[r²SCAN+rVV10] Si(001)-(2×1)-Cl surface, reaction Ge2H6(g) + Cl* → GeH3* + GeH3Cl(g) (exchange with a surface group; the two bonds swap partners) at a surface Si atom, slab model with a 2.36 nm² lateral cell (remark: other bonds change too; the product isn't quite the equation's): zero-point energy correction to the reaction energy from the separated reactants to the separated products = -0.05 eV